Calculated properties

PBE0 gives the (010) surface of BaH2 (space group Pnma) (10.3 Å film) a computed lowest direct band-gap energy E_dir of 4.030 eV.